We ran DFT (PBE) on neutral Ta on the W site in TaWS2Se2 (P3m1, No. 156) (24-atom cell) and found that its D(E) averaged from about 0.4 eV below to about 0.4 eV above E_F is 0.468 states/eV per atom. We ran DFT (r2SCAN) on Ba2TaSnO6 (P4/mmm) (remark: doubtful) and found that its D(E) averaged from about 0.4 eV below to about 0.4 eV above E_F is 0.126 states/eV per atom. When Cs4Ba3Na5 (Amm2, No. 38) is calculated with DFT-LDA, the D(E) averaged from about 0.4 eV below to about 0.4 eV above E_F is 1.040 states/eV per atom and the mixing energy relative to CsBa2 and CsNa2 in the P63/mmc structure is 37.10 meV atom⁻¹. We ran WC on TiNbH4 (R-3m) and found that its D(E) averaged from about 0.4 eV below to about 0.4 eV above E_F is 0.387 states/eV per atom.